Computed values

Within PET-OMat-S (machine-learned potential), ZrIr7 (space group Fm-3m) is found to have a longitudinal speed of sound in a polycrystal of 5.173 km/s, a transverse speed of sound in a polycrystal of 2.999 km/s and an elastic Debye temperature of 400.9 K.
Within PBEsol+DMFT, Ca3Mn2CoRu3Sb6 (space group #22) is found to have a largest lasting moment of a d shell in the paramagnet of 2.976 μB and a largest instantaneous moment of a d shell of 3.240 μB.